Formula, Space group, System, Method, Result
monoclinic Na2Cd3Br8, "C2/m, no. 12", at 300 K, r²SCAN+rVV10, frequency below which heat is carried in 100 nm grains (50%) 25 cm-1; frequency below which heat is carried in 100 nm grains (90%) 80 cm-1
Hf2Ru3Sb2, R3m, -, DFT (r2SCAN), "rms displacement at 298 K (Hf, c) 0.059 Å; rms displacement at 298 K (Hf, perpendicular to c) 0.059 Å; rms displacement at 298 K (Ru, c) 0.057 Å; rms displacement at 298 K (Ru, perpendicular to c) 0.057 Å; rms displacement at 298 K (Sb, c) 0.061 Å; rms displacement at 298 K (Sb, perpendicular to c) 0.060 Å"
Ga2GeO5, Cmcm, electrons, HSE06 + SOC, Seebeck coefficient at 900 K (doping 1e+18 per cm³) -477 μV/K; Seebeck coefficient at 900 K (doping 1e+19 per cm³) -282 μV/K; Seebeck coefficient at 900 K (doping 1e+20 per cm³) -113 μV/K
SnWO4, P21/c, electrons, HSE06 + SOC, Seebeck coefficient at 300 K (doping 1e+18 per cm³) -667 μV/K; Seebeck coefficient at 300 K (doping 1e+19 per cm³) -468 μV/K; Seebeck coefficient at 300 K (doping 1e+20 per cm³) -272 μV/K; Seebeck coefficient at 300 K (doping 1e+21 per cm³) -85 μV/K